First-principles data

crystal & space group & system & method & remark & result \\
\hline
BaGeSe$_{3}$ & No. 64 & T/K = 300 & r2SCAN+rVV10 & - & cubic anharmonic force as a percentage of the harmonic force at classical thermal displacements 19; four-phonon percentage of the total scattering rate of heat-carrying phonons 17; wave-like tunneling share of κ$_{L}$ in percent 26 \\
SrNiF$_{4}$ & No. 36 & - & r2SCAN+U and HSE06 & - & static ε$_{r}$ 9.6 \\
tellurite (TeO$_{2}$) & - & O 1s core level & HSE06 & - & E$_{B}$ measured from E$_{VBM}$ 527.83 eV \\
Ba$_{4}$OBr$_{6}$ & No. 186 & - & r2SCAN+rVV10 & - & enthalpy of formation -2.68 eV atom⁻¹ \\
BaSrSiO$_{4}$ & No. 19 & - & r²SCAN & - & mean phonon frequency ⟨ω⟩ for Ba atoms 105 cm-1; mean phonon frequency ⟨ω⟩ for Sr atoms 139 cm-1; mean phonon frequency ⟨ω⟩ for Si atoms 590 cm-1; mean phonon frequency ⟨ω⟩ for O atoms 426 cm-1 \\
B6O & R-3m & holes & r2SCAN + spin-orbit coupling & - & Seebeck coefficient at 900 K and a carrier concentration of 1e+18 cm⁻³ 710 μV/K; Seebeck coefficient at 900 K and a carrier concentration of 1e+19 cm⁻³ 512 μV/K; Seebeck coefficient at 900 K and a carrier concentration of 1e+20 cm⁻³ 319 μV/K; Seebeck coefficient at 900 K and a carrier concentration of 1e+21 cm⁻³ 162 μV/K \\
InGaS$_{3}$ & No. 36 & - & r2SCAN+rVV10 & - & pressure coefficient dω/dp of the highest optical phonon 5.8 cm-1/GPa; Gruneisen parameter of the highest phonon mode 0.50; smallest Gruneisen parameter of phonon modes at 50 cm-1 and above 0.0; modulus of volume elasticity 34 GPa \\
LiNd$_{2}$OsO$_{6}$ & No. 14 & - & r²SCAN & without LO-TO splitting & highest optical phonon frequency at Γ 707 cm-1 \\
Mn$_{2}$GaCr$_{3}$Se$_{8}$ & No. 166 & - & r²SCAN & - & rms displacement of Se along c at 298 K 0.088 angstrom; u$_{rms}$ of Se perpendicular to c at 298 K 0.088 angstrom \\
cation-ordered rock-salt Li$_{3}$NbO$_{4}$ & - & electrons in the conduction band & r2SCAN + spin-orbit coupling & - & Seebeck coefficient at 900 K and a carrier concentration of 1e+18 cm⁻³ -760 μV/K; Seebeck coefficient at 900 K and a carrier concentration of 1e+19 cm⁻³ -562 μV/K; Seebeck coefficient at 900 K and a carrier concentration of 1e+20 cm⁻³ -364 μV/K; Seebeck coefficient at 900 K and a carrier concentration of 1e+21 cm⁻³ -168 μV/K \\
W$_{2}$MoS$_{6}$ & No. 156 & electrons in the conduction band & r2SCAN + spin-orbit coupling & The undoped crystal's own electrons and holes change the coefficient by 10 μV/K or more up to 10¹⁸ per cm³ at 900 K, and the second set's often at heavier doping and lower temperature too. Those values hang on the gap, and on giving electrons and holes the same relaxation time. r2SCAN usually makes a gap too narrow. HSE06 gives these bands a gap of 1.35 eV & Seebeck coefficient at 600 K and a carrier concentration of 1e+18 cm⁻³ -627 μV/K; Seebeck coefficient at 600 K and a carrier concentration of 1e+19 cm⁻³ -430 μV/K; Seebeck coefficient at 600 K and a carrier concentration of 1e+20 cm⁻³ -244 μV/K; Seebeck coefficient at 600 K and a carrier concentration of 1e+21 cm⁻³ -108 μV/K \\
α-KB$_{3}$H$_{8}$ & - & free holes & r2SCAN + spin-orbit coupling & - & (PF/τ)_max (300 K) 14 ×10¹⁰ W/(m K² s); (PF/τ)_max (600 K) 25 ×10¹⁰ W/(m K² s); (PF/τ)_max (900 K) 28 ×10¹⁰ W/(m K² s) \\
ZnWO$_{4}$ & No. 15 & electrons in the conduction band & r2SCAN + spin-orbit coupling & - & Seebeck coefficient at 600 K and a carrier concentration of 1e+18 cm⁻³ -765 μV/K; Seebeck coefficient at 600 K and a carrier concentration of 1e+19 cm⁻³ -566 μV/K; Seebeck coefficient at 600 K and a carrier concentration of 1e+20 cm⁻³ -369 μV/K; Seebeck coefficient at 600 K and a carrier concentration of 1e+21 cm⁻³ -177 μV/K \\
TiZnGaAl & No. 47 & - & r²SCAN & - & EPC constant λ 0.16; partial λ of the lowest three phonon branches relative to λ$_{tot}$ 18 %; superconducting transition temperature 0.00 K; anisotropic superconducting transition temperature 0.00 K; Sommerfeld constant γ including the electron-phonon factor (1 + λ) 3.1 mJ/(K² mol of formula units); electronic density of states N(E$_{F}$) for both spin directions 0.28 per eV per atom \\
YFeTeO$_{6}$ & No. 163 & T/K = 300 & r2SCAN+U & - & lattice thermal conductivity (k$_{L}$) 9.5 W/(m K); monoisotopic lattice thermal conductivity 9.5 W/(m K); κ$_{ph}$ with boundary scattering for 100 nm grains 5.9 W/(m K); lattice contribution to the thermal diffusivity 3.8 mm²/s; C$_{V}$/V 2.48 MJ/(m³ K); heat-capacity-weighted anharmonic linewidth-to-frequency ratio in percent 1.3 \\
BaAl2S4 & Cccm & - & r2SCAN+rVV10 and r2SCAN & - & wavenumber of the most intense infrared band 399 cm-1; infrared intensity I$_{IR}$ of the strongest IR-active phonon 985 km/mol; total integrated IR intensity 2691 km/mol; highest LO frequency of the IR-active modes 515 cm-1 \\
MgSn(AsO$_{4}$)$_{2}$ & No. 12 & - & r²SCAN & - & u$_{rms}$(Mg) along a at 298 K 0.083 angstrom; rms displacement of Mg along the b axis at 298 K 0.101 angstrom; rms displacement of Mg along c at 298 K 0.079 angstrom; u$_{rms}$(Sn) along a at 298 K 0.069 angstrom; rms displacement of Sn along the b axis at 298 K 0.067 angstrom; rms displacement of Sn along c at 298 K 0.062 angstrom \\
Al$_{2}$GeO$_{4}$ & No. 40 & T/K = 600 & r²SCAN & - & cutoff frequency for 50% of the phonon heat transport 66 cm-1; cutoff frequency for 90% of the phonon heat transport 236 cm-1 \\
MgHgS$_{2}$ & No. 156 & - & r²SCAN & - & mean coefficient of linear thermal expansion at 1000 K 5.6 ×10⁻⁶ K⁻¹; mean coefficient of linear thermal expansion at 1300 K 5.6 ×10⁻⁶ K⁻¹ \\
FeTa$_{2}$S$_{6}$ & No. 8 & - & r2SCAN and r2SCAN+rVV10 & - & static ε$_{r}$ 14.3 \\
Li2BaMg2Si2 & R-3m & - & HSE06 + spin-orbit coupling & - & Seebeck coefficient S$_{a}$ of the undoped material at 300 K 22 μV/K; Seebeck coefficient S$_{a}$ of the undoped material at 600 K 21 μV/K; Seebeck coefficient S$_{a}$ of the undoped material at 900 K 17 μV/K; Seebeck tensor component S$_{cc}$ at 300 K without doping -166 μV/K; Seebeck tensor component S$_{cc}$ at 600 K without doping -155 μV/K; Seebeck tensor component S$_{cc}$ at 900 K without doping -152 μV/K \\
Pb$_{2}$UTeO$_{8}$ & No. 14 & T/K = 300 & r²SCAN & - & lattice thermal conductivity (k$_{L}$) 2.2 W/(m K); monoisotopic lattice thermal conductivity 2.2 W/(m K); κ$_{ph}$ with boundary scattering for 100 nm grains 1.8 W/(m K); lattice contribution to the thermal diffusivity 1.0 mm²/s; C$_{V}$/V 2.23 MJ/(m³ K); heat-capacity-weighted anharmonic linewidth-to-frequency ratio in percent 2.6 \\
KVO$_{2}$(SO$_{4}$) & No. 19 & - & r²SCAN & without LO-TO splitting & highest optical phonon frequency at Γ 1295 cm-1 \\
aluminate sodalite Sr$_{4}$Al$_{6}$O$_{12}$Se & - & - & r²SCAN & - & Sr root mean square displacement (1D RMSD) at 298 K 0.107 angstrom; Al root mean square displacement (1D RMSD) at 298 K 0.078 angstrom; O root mean square displacement (1D RMSD) at 298 K 0.114 angstrom; Se root mean square displacement (1D RMSD) at 298 K 0.126 angstrom \\